First-principles data

RhSi (Pnma), randomly placed Si vacancies, 12.0 per 100 lattice sites, or 24% of the Si sites by DFT-PBEsol (remark: the lattice partly rebuilt itself on relaxing; a cell changed shape, which a film might not allow; not fully relaxed) => typical distance from Si to the nearest Si 2.67 Å, typical distance from Si to the nearest Rh 2.34 Å, typical distance from Rh to the nearest Rh 2.77 Å